Calculated properties

Formula & Space group & Case & Functional & Remark & Result \\
\hline
SrRu$_{2}$GeAs & I4mm, No. 107 & Cu$_{Ru}$ defect, 1-in-10 replacement & HSE06 hybrid DFT & - & density of states within about 0.4 eV of the Fermi level 0.277 states/eV per atom \\
WPt$_{5}$ & R32, No. 155 & V$_{Pt}^{×}$ defect (next to 10 Pt and 2 W), 24-atom supercell & SOGGA & - & density of states within about 0.4 eV of the Fermi level 0.828 states/eV per atom \\
Rh$_{5}$PdSe$_{8}$ & I$\bar{4}$m2, No. 119 & V$_{Rh}^{×}$ defect (4-fold site), 28-site supercell, all Δμ = 0 relative to the elemental phases & HSE06 hybrid DFT & doubtful: it includes the strain energy of another functional's geometry & defect formation energy 0.9 eV \\
Pt$_{3}$Si & I4/mcm, No. 140 & - & HSE06 hybrid DFT & - & calculated band gap 0.0 eV \\
LaNiSiN (100) & P4/nmm, No. 129 & 9.5 Å thick film & HSE06 hybrid DFT & - & calculated band gap 0.0 eV \\
Y$_{3}$Ga$_{2}$SnGe & Cm, No. 8 & - & r2SCAN+D3(BJ) & - & volume 23 Å³ per atom \\
Ta$_{2}$Nb$_{4}$C$_{3}$ & Cm, No. 8 & W$_{Nb}$ defect (site 4 of 4), 1-in-12 replacement & MS0 & - & density of states within about 0.4 eV of the Fermi level 0.346 states/eV per atom \\
Sn$_{5}$Ge$_{3}$O$_{8}$ & Pmm2, No. 25 & Sb$_{Sn}$ defect (site 4 of 5), 1-in-10 replacement & PET-OMat-S (machine-learned potential) & doubtful: it includes the strain energy of another functional's geometry & substitution energy 1.1 eV \\
Pd$_{7}$Ni$_{5}$ (100) & C2/m, No. 12 & 5.4 Å thick film & r2SCAN meta-GGA & - & density of states within about 0.2 eV of the Fermi level 0.877 states/eV per atom; spin polarisation near the Fermi level -48.15 %; largest spin moment on one atom 1.150 μB \\
Zn$_{2}$AgF$_{5}$ & Cmcm, No. 63 & - & HSE06 hybrid DFT & - & volume 13 Å³ per atom \\
Ga$_{8}$N$_{3}$P$_{3}$Sb$_{2}$ & Pm, No. 6 & - & r2SCAN meta-GGA & - & density of states within about 0.4 eV of the Fermi level 0.071 states/eV per atom \\
NiAs-type TiSe (11$\bar{2}$0) & - & 8.4 Å thick film & r2SCAN+SOC & - & density of states within about 0.2 eV of the Fermi level 0.772 states/eV per atom \\